DFT results

PBEsol run on La3Ta2N6, (101) film, about 12 Å thick, with V for the outermost Ta finished: workfunction = 3.0 eV
r²SCAN+rVV10 run on NiCu4 (space group I4/m), (110) surface, 4.0 Å film finished: workfunction = 4.5 eV
SOGGA run on FeScSi, (100)-oriented film, thickness ≈ 10 Å, indices referred to the ordered cell finished: workfunction = 4.2 eV
PBEsol run on FeGa2Ni5(100) surface (space group I4/mmm), 9.2 Å thin film finished: workfunction = 4.8 eV
HSE06 run on Fe2NiPt(10-10) surface (space group R-3m), 5.3 Å thin film finished: workfunction = 4.6 eV
WC run on Mo8TaW3(001) surface (space group Immm), 4.7 Å thin film finished: workfunction = 3.6 eV
vdW-DF3-opt2 run on AgGa2Sc2(100) surface (space group P4/mbm), 10.1 Å thin film finished: workfunction = 3.9 eV
PBEsol run on Bi3Ca2(110) surface (space group C2/m), 12.0 Å thin film finished: workfunction = 3.9 eV